Computed values

With DFT (r2SCAN), we obtain for orthorhombic KCuPu2S4 in Cmcm a computed direct band gap of 0.46 eV and a computed energy gap including spin-orbit interaction of 0.36 eV.
Calculations on monoclinic C16H14 in C2/c with hybrid DFT (HSE06) yield a computed direct band gap of 6.24 eV and a computed energy gap including spin-orbit interaction of 6.17 eV.
Calculations on orthorhombic Tl2PdBr3Cl in Amm2 with r2SCAN+rVV10 yield a computed direct band gap of 1.28 eV and a computed energy gap including spin-orbit interaction of 0.66 eV.
Calculations on monoclinic Cs2Hg2UBr6 in C2/m with hybrid DFT (HSE06) yield a computed direct band gap of 2.57 eV.